{"formula": "trigonal WSiC2(11-20) slab", "sg": "P3m1, #156", "case": "t_film = 7.8 Å", "xc": "PBEsol", "work function φ [eV]": 4.63}
{"formula": "monoclinic Mg2SnSiN4", "sg": "C2, #5", "case": "aluminum dopant on a silicon site (AlSi), 1 in every 4 substituted", "xc": "PBEsol", "total magnetization of the cell [μB]": 0.999, "maximum site-projected spin moment [μB]": 0.135}